Calculated properties

monoclinic VSn3SSe7 [#6] | r2SCAN+D3(BJ) | a-axis lattice constant: 6.117 Å | lattice constant b: 3.720 Å | cell parameter along the c axis: 13.08 Å | density: 5.534 g/cm3 | average nearest-neighbor distance ⟨dNN⟩: 2.593 Å | β angle of the conventional unit cell: 90.69 °
rhombohedral TiCu3Te3Se [#160], iodine at the tellurium position, on 1 of 12 sublattice sites | r²SCAN | a-axis lattice constant: 8.291 Å | cell parameter along the c axis: 10.22 Å | mean distance between the dopant and its 4 nearest neighbours: 2.723 Å | relative change in mean atomic volume: 0.927 %
TiPt [Pnma] | GGA-PBEsol | a-axis lattice constant: 5.057 Å | lattice constant b: 4.433 Å | cell parameter along the c axis: 5.441 Å | density: 13.23 g/cm3 | average nearest-neighbor distance ⟨dNN⟩: 2.642 Å | minimum nearest-neighbour distance: 2.642 Å
orthorhombic Co5GaB2 [#71] | GGA-PBEsol | a-axis lattice constant: 2.683 Å | lattice constant b: 5.195 Å | cell parameter along the c axis: 10.94 Å | density: 8.409 g/cm3 | average nearest-neighbor distance ⟨dNN⟩: 2.072 Å | mean interatomic distance between boron and its 7 nearest neighbouring atoms: 2.026 Å
Ga3Al5N8 [Pm], Mg substituting for Al (site 3 of 4), 1 in 10 | r²SCAN | a-axis lattice constant: 5.071 Å | lattice constant b: 6.305 Å | cell parameter along the c axis: 5.470 Å | mean distance between the dopant and its 4 nearest neighbours: 2.046 Å | relative change in mean atomic volume: 1.393 %
orthorhombic TaVO5 [#62], hafnium at the vanadium position, on 1 of 4 sublattice sites | r²SCAN | a-axis lattice constant: 12.04 Å | lattice constant b: 5.605 Å | cell parameter along the c axis: 7.041 Å | mean distance between the dopant and its 4 nearest neighbours: 1.917 Å | relative change in mean atomic volume: 3.149 %
trigonal Be3CdZn2Te6 [#156] | r²SCAN | a-axis lattice constant: 4.189 Å | cell parameter along the c axis: 21.00 Å
monoclinic Sc3Hf2N4 [#12] | r²SCAN | a-axis lattice constant: 5.540 Å | lattice constant b: 3.197 Å | cell parameter along the c axis: 13.26 Å | density: 7.825 g/cm3 | average nearest-neighbor distance ⟨dNN⟩: 2.240 Å | mean interatomic distance between hafnium and its 6 nearest neighbouring atoms: 2.253 Å